Computed values

Formula; Space group; Case; Method; Remark; Result
alpha-quartz SiO₂; P3₂21; substitutional B impurity at the Si site paired with a substitutional P impurity at the Si site, net spin 1 μB at charge -1 and 0 μB at charge -2, in a metastable form at charge -2; r²SCAN; "one charge is never the lowest (negative U); the pair isn't bound at some charges; such values missed their lab check"; luminescence band width at 0 K for capture of a hole by the defect with charge -2 0.65 eV
4H-SiC(0001):H (1 H per top Si); -; etch step (*C)3Si(OH) + H2O(g) → (*C)2Si(OH)2 + *CH (H2O breaking the Si-C back bond), 0.98 nm² cell; rev-vdW-DF2//r2SCAN+rVV10; "r2SCAN+rVV10 missed its lab check on barriers; on the hexagonally stacked one of this polytype's two terraces"; "forward barrier from the adsorbed state 3.05 eV; transition-state energy relative to the separated reactants 2.69 eV; ΔE‡_rev 1.28 eV"
cubic Sc₂O₃; -; Ta interstitial; r2SCAN with HSE06 band edges; "a lower state may be missing; spin-orbit coupling matters here, and is left out; less sure for a partly filled d or f shell; the host's gap may be too narrow"; "trap level E_t − E_v (2+/+) 3.76 eV; trap depth E_c − E_t (2+/+) 1.93 eV; trap level E_t − E_v (+/0) 4.12 eV; trap depth E_c − E_t (+/0) 1.57 eV; trap level E_t − E_v (0/-) 4.92 eV; trap depth E_c − E_t (0/-) 0.78 eV"
ZnEt2 adsorbed on hydroxylated α-Al2O3(1-102), with 4.1 terminal OH and 4.1 bridging OH per nm²; -; coverage 0.82 per nm², intact; HSE06-D3//r2SCAN+rVV10; not checked against measurements; adsorption energy, defined as E(adsorbate/surface) − E(surface) − E(free adsorbate) -1.48 eV
bare Cu(111) surface; -; "band of the C-C stretch of CH bonded to two C and Cu (mixed with the bend of CH bonded to two C and Cu; C-C stretch of CH bonded to two C; the higher in wavenumber of 2 such; one mode per cell) at the reacting site after the step RuCp2 → Ru(C5H5)* + C5H5*, 0.9 nm² cell"; rev-vdW-DF2; "not checked against measurements; the product may have lower forms"; IR intensity per cell from the dynamic dipole normal to the surface 0.0 km/mol
clean MgO(100); -; ordered monolayer of the carboxylic acid C7H6O2 (R-COOH → RCOO* + H*, R = phenyl, H* on a surface anion), 3.25 molecules per nm², 2 per cell; BEEF-vdW on rev-vdW-DF2 geometries; not checked against measurements; per-molecule reaction energy ΔE_r (from the uncoated surface and gaseous reactant, ΔE_r < 0 favorable) -1.41 eV
amorphous In-Ga-Zn oxide (In:Ga:Zn = 5:1:3); -; O atom (bonded to 2 In and 2 Zn at 1.92 to 2.18 Å), defect-free, quenched sample 5; HSE06 on r2SCAN geometries; "such values missed their lab check; a learned potential made the glass"; ¹⁷O quadrupolar coupling constant C_Q -0.98 MHz
amorphous indium gallium zinc oxide with an atomic ratio of In:Ga:Zn = 1:4:1; -; "Ga atom (bonded to 4 O; 3.26 Å from the defect) at interstitial H (charge +1; as a hydroxyl; nearest metals Ga at 2.3 Å, Ga at 2.6 Å, In at 2.7 Å, Zn at 3.0 Å and Ga at 3.2 Å)"; r²SCAN; "such values missed their lab check; a learned potential made the glass"; "C_Q(⁷¹Ga) 12.1 MHz; asymmetry parameter η of the electric field gradient tensor 0.87"